Simulation summary

| compound | space group | method | result |
|---|---|---|---|
| SrI2 | Fm-3m | HSE06 | calculated least direct gap 4.06 eV |
| NiCoSnS4 | Pnma | r2SCAN+rVV10 | density 5.33 g/cm³; energy above competing phases 129 meV/atom; cohesive energy 4.09 eV/atom; states at Fermi level 0.28 per eV per atom |